DFT results

Formula	System	Theory	Remark	Al–V pair migration energy along [-101] (Cu sites) [eV]	Al–V pair migration energy along [1-21] (Cu sites) [eV]
Al diffusion along the coincidence interface of Cu(111) with N-terminated TiN(111)	matched at 4:3 surface cells, rotated by 30°, TiN strained by -2.4% and -2.4%	PBEsol	the same calculation in r2SCAN missed its lab check; an idealized interface	0.82	0.82